Q: What does AM05 give for SrSe2 [C2/c]?
A: The volume is 29 Å³/atom.